Computed values

| crystal | space group | system | theory | remark | result |
|---|---|---|---|---|---|
| pristine Ru(0001) | - | (cyclopentadienyl)tris(dimethylamido)hafnium adsorbed on a full inhibitor layer of 1-hexyne (bound by BuCCH → C6H9* + ½ H2; 6.3 per nm²), at a gas pressure of 10 Pa, in a 1.57 nm² simulation cell | transition-state theory on r²SCAN+rVV10 | not checked against measurements; with estimated vibrations | log10 of the equilibrium fractional coverage by the intact molecule, ignoring reactions (250 °C) -10.1 |
| a-SiO2 | - | reaction Si-O + HCl → Si-Cl + H-O of one molecule with one Si-O bond, for one 1.62 Å Si–O bond chosen for its low-energy transition state, attacked Si coordinated by 4 O, leaving O by 2 Si, Si–O–Si angle 128° | r²SCAN on r²SCAN+rVV10 geometries | the same calculation in r2SCAN+rVV10 missed its lab check on reaction energies; a learned potential made the glass | reaction energy (from the free gas and the empty glass, negative if favourable) 0.85 eV |
| the reaction C2* → 2 C* on Ni/Si-terminated NiSi(010) (axes b < a < c) | - | - | r²SCAN+rVV10//rev-vdW-DF2 | the same calculation in rev-vdW-DF2 missed its lab check; the surface itself rearranges | activation barrier from the adsorbed reactant 1.51 eV |
| a-InGaZnO (In:Ga:Zn = 4:1:1) | - | O atom (bonded to 2 In and 2 Ga; 2.90 Å from the defect) at an O vacancy holding one H (charge -1; as H on metal; the missing O was bonded to 2 In and 2 Ga; nearest metals Ga at 1.8 Å, Ga at 2.2 Å, In at 2.3 Å, In at 2.3 Å and Ga at 3.4 Å) | HSE06 on r²SCAN geometries | such values missed their lab check; a learned potential made the glass; the structure isn't a minimum in HSE06; it may ionize in a larger cell; metals trap two of the electrons, and in HSE06 such forms are almost never as stable as charge +1 | quadrupole coupling C_Q of ¹⁷O -2.44 MHz |
| 6-atom Ru nanocluster on a bare rutile TiO2(110) support | - | most stable isomer lying flat on the surface | r²SCAN+rVV10 | depends on the slab's thickness; the flat form isn't level | shortest Ru-Ru distance within the cluster 2.26 Å; shortest distance to a surface O atom 2.01 Å; net Bader charge on the cluster 1.36 e; net Hirshfeld spin moment on the cluster 2.0 μB; adhesion energy against the free cluster frozen in this shape (positive if bound) 7.72 eV |
| a-InGaZnO4 (low density, 5.24 g/cc) | - | O atom (bonded to 2 In and 2 Zn; 2.81 Å from the defect) at an O vacancy (charge +2; the missing O was bonded to 1 In, 1 Ga and 1 Zn; nearest metals Ga at 2.1 Å, In at 2.4 Å, Zn at 2.4 Å, Zn at 2.8 Å and In at 3.2 Å) | r²SCAN | not checked against measurements; a learned potential made the glass; without the cell's charged background, about 0.2 eV higher per unit of positive charge; with the core hole its sign may differ | initial-state O 1s binding-energy shift (relative to its element's mean in the defect-free film) 0.12 eV; initial-state O 1s binding-energy shift (relative to the same atom without the defect) -0.16 eV |
| a-Al2O3 slab with 7.2 surface OH per nm² | - | reaction O-H* + Hf(NO3)4 → O-Hf(NO3)3* + HNO3, 1.11 nm² supercell | r²SCAN+rVV10 | one patch of a glass that a learned potential made; other bonds change too; the slab has a lower form | length of the new Hf-O bond in the product 1.85 Å |
| monoclinic hafnium(IV) oxide | P21/c | tungsten–hydrogen defect pair (W_Hf–H_i), lowest formation energy configuration for each q | HSE06 | not checked against measurements | relaxation volume (charge -1, Fermi level at the valence band top) 2.5 Å³; relaxation volume (charge -1, Fermi level at the conduction band bottom) 2.4 Å³ |